DFT results

1. Y3MoO7 in C2221, (110) surface, ending in half a plane of O over 3 O, Y2Mo2, 3 O, 2 O and 2 O, from the bulk band edges: HSE EA 4.16 eV
2. Al₂Ca₃O₆ in I4/mmm, tetragonal, (1 0 1) slab, top layer AlO, then O, from the bulk band edges: r²SCAN EA 1.51 eV
3. WY₃O₇ in C222₁, orthorhombic, (0 0 1) slab, top layer Y₂O₃, then 2 O, from the bulk band edges: HSE EA 1.56 eV
4. Fe₂La₂S₅ in Cmc2₁, orthorhombic, (1 0 0) slab, top layer Fe2La2S5, then Fe2La2S5, from the bulk band edges: r²SCAN EA 3.63 eV
5. half-Heusler TiPtSn in F-43m, (110) surface, ending in TiPtSn over TiPtSn, from the bulk band edges: HSE EA 3.55 eV
6. YCsP₂O₇ in P2₁/c, monoclinic, (0 1 0) slab, top layer O, then O, from the bulk band edges: HSE EA -0.09 eV
7. ZrF₄ in P2₁/c, monoclinic, (0 1 0) slab, top layer 2 F, then ZrF, from the bulk band edges: r²SCAN EA 4.94 eV
8. ScIn(PO4)2 in I-4m2, (310) surface, ending in O over O, InPO (out of InPO2) and O, from the bulk band edges: HSE EA 3.28 eV
9. SO3 in P21/c, (100) surface, ending in half a plane of O over half a plane of S, half a plane of O, half a plane of S, half a plane of O and 2 O, from the bulk band edges: HSE EA 3.11 eV
10. Ca2CoSi2O7 in P-421m, (110) surface, ending in SiO over 2 O, from the bulk band edges: HSE EA 1.29 eV
11. CoGeTe in Pbca, orthorhombic, (1 0 0) slab, top layer Ge, then Te, from the bulk band edges: HSE EA 4.45 eV
12. ordered Hf₀.₂₅Zr₀.₇₅O₂ in I4̄2m, tetragonal, (0 0 1) slab, top layer 2 O, then HfZr, from the bulk band edges: HSE EA 3.15 eV
13. ullmannite-type IrBiS, (1 0 0) slab, top layer BiS, then Ir, from the bulk band edges: HSE EA 3.81 eV
14. BaCoO2 in P3121, (10-10) surface, ending in half a plane of CoO over Ba, from the bulk band edges: HSE EA 0.81 eV
15. ZnMgCuF₆ in P4₂nm, tetragonal, (0 0 1) slab, top layer ZnF₂, then MgF₂, from the bulk band edges: HSE EA 3.60 eV
16. B1 BaO, (2 1 0) slab, top layer BaO, then BaO, from the bulk band edges: HSE EA 0.39 eV [lab value: BaO (Fm-3m): electron affinity 1.3 eV]
17. CuGaO2 in Pna21, (100) surface, ending in O over Ga, O and Cu, from the bulk band edges: r²SCAN EA 4.52 eV
18. ordered CaTe₀.₂Se₀.₈ in I4/m, tetragonal, (1 1 0) slab, top layer half a plane of CaTe, then CaSe, from the bulk band edges: HSE EA 2.64 eV
19. ZnBa₂N₂ in I4/mmm, tetragonal, (1 1 0) slab, top layer ZnBa2N2, then ZnBa2N2, from the bulk band edges: HSE EA 1.95 eV
20. purpurite (MnPO₄), (1 0 1) slab, top layer 2 O, then O, from the bulk band edges: r²SCAN+U EA 6.57 eV
21. AuBaSbTe₃ in P2₁/m, monoclinic, (0 0 1) slab, top layer Te, then Sb, Te and Ba, from the bulk band edges: r²SCAN+rVV10 EA 4.35 eV
22. NaInO2 in R-3m, (10-14) surface, ending in O over NaIn, from the bulk band edges: HSE EA 2.53 eV
23. ZrBa₃S₅ in I4/mcm, tetragonal, (1 1 2) slab, top layer half a plane of Ba₄S₂, then 2 S, from the bulk band edges: r²SCAN+rVV10 EA 1.79 eV
24. Ag2Nb4O11 in R-3c, (10-14) surface, ending in 2 O over Nb2O, from the bulk band edges: HSE EA 4.00 eV
25. β-CrPO₄ in Cmcm, orthorhombic, (0 1 0) slab, top layer half a plane of Cr, then 2 O, from the bulk band edges: r²SCAN+U EA 6.08 eV
26. NbLi₇O₆ in R3, rhombohedral, (112̄3) slab, top layer Li, then Li and Li, from the bulk band edges: HSE EA 0.23 eV
27. RuBiCaO₆ in P3̄1c, trigonal, (0001) slab, top layer half a plane of Ca, then 3 O, from the bulk band edges: HSE EA 6.28 eV
28. MgCaOS in Pca2₁, orthorhombic, (1 0 0) slab, top layer Mg, then O, from the bulk band edges: r²SCAN EA 1.72 eV
29. CdSb₂ in I4₁22, tetragonal, (1 1 0) slab, top layer half a plane of Cd, then 2 Sb, from the bulk band edges: HSE EA 4.15 eV
30. KAs₄O₆N₃ in P6/mmm, hexagonal, (101̄0) slab, top layer half a plane of O, then 2 As, from the bulk band edges: HSE EA 1.41 eV
31. GaScBa₂O₅ in Imma, orthorhombic, (1 2 1) slab, top layer Sc₂O₃, then O, from the bulk band edges: HSE EA 1.48 eV
32. PtGeSeS₂ in C2/m, monoclinic, (0 0 1) slab, top layer S, then Ge, from the bulk band edges: r²SCAN+rVV10 EA 4.71 eV